Relaxed structures from a DFT study of gaseous CoH(cod); name: (1,5-cyclooctadiene)hydridocobalt

They can include metastable forms and fragments. An ion may have rearranged or come apart. Learned potentials proposed many of the starting structures.

The neutral form of CoH(cod) (8 C, 1 Co and 13 H atoms, triplet), relaxed in ωB97X-D3(BJ):
22
pbc="F F F"
Co -1.342 -1.064 -0.791
H -2.469 -2.199 -0.623
C 1.576 -0.792 -0.869
C 1.458 -0.661 0.666
C 0.097 -1.055 1.195
C -0.944 -0.222 1.422
C -0.997 1.263 1.14
C -0.267 1.711 -0.147
C -0.448 0.769 -1.328
C 0.379 -0.296 -1.656
H 2.491 -0.272 -1.21
H 1.726 -1.854 -1.126
H 1.705 0.359 0.987
H 2.217 -1.313 1.127
H -0.042 -2.111 1.458
H -1.838 -0.656 1.883
H -2.06 1.545 1.061
H -0.603 1.828 2.004
H 0.804 1.857 0.049
H -0.652 2.703 -0.43
H -1.116 1.127 -2.122
H 0.326 -0.668 -2.688

The cation of CoH(cod) (8 C, 1 Co and 13 H atoms, charge +1, doublet), relaxed in ωB97X-D3(BJ):
22
pbc="F F F"
Co -1.082 0.063 -1.667
H -0.324 -2.376 -0.615
C 1.532 0.632 -0.876
C 0.749 1.63 0.007
C -0.741 1.58 -0.286
C -1.638 0.646 0.215
C -1.378 -0.486 1.189
C -0.003 -1.17 1.166
C 0.425 -1.661 -0.22
C 0.699 -0.583 -1.252
H 1.847 1.139 -1.801
H 2.463 0.313 -0.373
H 1.114 2.65 -0.176
H 0.91 1.436 1.076
H -1.182 2.463 -0.77
H -2.704 0.886 0.077
H -2.161 -1.247 1.033
H -1.573 -0.084 2.2
H -0.056 -2.037 1.842
H 0.774 -0.52 1.59
H 1.35 -2.262 -0.123
H 0.979 -1.015 -2.235

The anion of CoH(cod) (8 C, 1 Co and 13 H atoms, charge -1, doublet), relaxed in ωB97X-D3(BJ):
22
pbc="F F F"
Co -1.279 -1.051 -0.52
H -1.649 -2.604 -1.044
C 1.509 -0.732 -0.888
C 1.342 -0.757 0.656
C -0.07 -1.118 1.105
C -1.095 -0.145 1.289
C -0.889 1.357 1.168
C -0.247 1.737 -0.183
C -0.601 0.726 -1.269
C 0.243 -0.355 -1.639
H 2.362 -0.069 -1.154
H 1.792 -1.745 -1.224
H 1.631 0.222 1.079
H 2.063 -1.481 1.076
H -0.176 -2.076 1.627
H -1.923 -0.442 1.954
H -1.885 1.833 1.23
H -0.298 1.78 2.012
H 0.849 1.812 -0.078
H -0.578 2.749 -0.483
H -1.295 1.086 -2.044
H 0.192 -0.726 -2.672

The neutral form of Co(cod) (8 C, 1 Co and 12 H atoms, doublet), relaxed in ωB97X-D3(BJ):
21
pbc="F F F"
Co -1.521 -0.077 -0.94
C 0.164 -1.853 0.466
C -0.156 -0.73 1.487
C -1.264 0.207 1.019
C -1.018 1.398 0.297
C 0.354 1.879 -0.146
C 1.205 0.783 -0.838
C 0.363 -0.252 -1.576
C -0.086 -1.454 -0.979
H -0.478 -2.723 0.682
H 1.205 -2.202 0.612
H -0.437 -1.189 2.448
H 0.751 -0.14 1.696
H -2.221 0.14 1.556
H -1.797 2.174 0.342
H 0.197 2.709 -0.856
H 0.922 2.31 0.701
H 1.905 1.263 -1.541
H 1.837 0.27 -0.096
H 0.412 -0.232 -2.674
H -0.336 -2.282 -1.659

The cation of Co(cod) (8 C, 1 Co and 12 H atoms, charge +1, triplet), relaxed in ωB97X-D3(BJ):
21
pbc="F F F"
Co -1.585 -0.082 -0.983
C 0.082 -1.884 0.446
C -0.105 -0.748 1.482
C -1.186 0.259 1.129
C -0.997 1.422 0.421
C 0.294 1.903 -0.212
C 1.221 0.806 -0.792
C 0.502 -0.295 -1.552
C 0.04 -1.472 -1.013
H -0.692 -2.652 0.6
H 1.04 -2.397 0.642
H -0.367 -1.21 2.445
H 0.84 -0.218 1.651
H -2.159 0.135 1.624
H -1.821 2.15 0.432
H 0.031 2.619 -1.008
H 0.856 2.494 0.532
H 1.93 1.292 -1.478
H 1.832 0.357 0.001
H 0.506 -0.223 -2.649
H -0.263 -2.257 -1.719

The anion of Co(cod) (8 C, 1 Co and 12 H atoms, charge -1, triplet), relaxed in ωB97X-D3(BJ):
21
pbc="F F F"
Co -1.589 -0.082 -0.984
C 0.172 -1.854 0.467
C -0.141 -0.73 1.486
C -1.255 0.194 1.009
C -1.017 1.388 0.286
C 0.354 1.881 -0.141
C 1.21 0.785 -0.824
C 0.36 -0.241 -1.563
C -0.092 -1.446 -0.972
H -0.481 -2.717 0.685
H 1.213 -2.214 0.612
H -0.423 -1.187 2.451
H 0.769 -0.143 1.695
H -2.212 0.116 1.541
H -1.799 2.16 0.325
H 0.195 2.702 -0.862
H 0.919 2.325 0.707
H 1.913 1.264 -1.528
H 1.844 0.278 -0.077
H 0.406 -0.21 -2.66
H -0.346 -2.271 -1.652
